Computed values

MVS run on SrZnB2O5 in C2 finished: m_e* = 0.51 m0
PBEsol run on calcium lead telluride Ca4PbTe5 in No. 139 finished: m_e* = 0.15 m0
r2SCAN run on calcium zinc oxide Ca2Zn5O7 in No. 160 finished: m_e* = 0.28 m0
LDA run on iron titanium silicide Fe3Ti2Si in No. 164 (remark: doubtful) finished: m_e* = 0.60 m0
PBEsol run on VSr3AsO8 in No. 160 (remark: doubtful) finished: m_e* = 4.89 m0
LDA run on calcium zinc arsenide CaZn2As2 in No. 164, (0001) biaxial strain, ε = -1% (remark: doubtful) finished: m_e* = 0.21 m0
MS-B86bl run on cesium zinc silicide Cs2ZnSi in No. 63 finished: m_e* = 0.62 m0
PBEsol run on Al2Se2Te in I41md finished: m_e* = 0.38 m0
r2SCAN run on Sr6GeO8 in No. 225 finished: m_e* = 0.39 m0
optB88-vdW run on Ca2PCl in R-3m (remark: doubtful) finished: m_e* = 0.37 m0
PBEsol run on rubidium potassium gold antimonide RbKAuSb in No. 40 finished: m_e* = 0.36 m0
r2SCAN run on Be8SeO7 in No. 156 finished: m_e* = 0.59 m0
mTASK run on Sc2Te3 (scandium(III) telluride) in No. 11 (remark: doubtful) finished: m_e* = 0.70 m0
PBEsol run on ordered Ga0.4Al0.6Sb0.6As0.4 in No. 44 finished: m_e* = 0.07 m0
r2SCAN run on barium strontium zinc arsenide BaSrZnAs2 in No. 36 finished: m_e* = 0.16 m0
r2SCAN run on ZnGe3O4 in No. 25 finished: m_e* = 0.64 m0
r2SCAN run on titanium platinum lead silicide Ti3Pt3Pb2Si in No. 156 (remark: doubtful: two programs disagree under PBEsol) finished: m_e* = 1.41 m0
r2SCAN+SOC run on Al7P4As3 in No. 146 finished: m_e* = 0.32 m0
HSE06+D3(BJ) run on ZnAsSe2S in No. 2 (remark: doubtful) finished: m_e* = 0.20 m0
r2SCAN run on Mg2HgZn3Se6 in P3m1 finished: m_e* = 0.12 m0
LDA run on Zn4Cd2TeSSe4 in No. 1 finished: m_e* = 0.08 m0
r2SCAN+SOC run on ordered Rb0.5K0.5TlBr2 in No. 10 finished: m_e* = 0.50 m0
PBEsol+U run on lanthanum yttrium copper oxide La2YCu3O6 in No. 12 (remark: doubtful) finished: m_e* = 0.80 m0
vdW-DF3-opt1 run on AlB2N2P in No. 119 finished: m_e* = 0.35 m0
r2SCAN run on cesium aluminum telluride CsAlTe2 in No. 5 (remark: doubtful) finished: m_e* = 0.68 m0
r2SCAN run on ordered Sc0.5In0.5N in No. 156 finished: m_e* = 0.22 m0
r2SCAN run on strontium calcium sulfide SrCa2S3 in No. 164 finished: m_e* = 0.42 m0
r2SCAN run on KIrSe2 in P-3m1 finished: m_e* = 0.38 m0
mBJ run on CsKGe2F6 in Pm (remark: doubtful) finished: m_e* = 1.56 m0
vdW-DF2 run on LiAlS2 (lithium aluminum disulfide) in No. 166 finished: m_e* = 0.50 m0
OFR2 run on francium lutetium silver iodide Fr2LuAgI6 in No. 225 finished: m_e* = 0.24 m0
r2SCAN run on CdNa2SiSe2Te2 in No. 5 finished: m_e* = 0.19 m0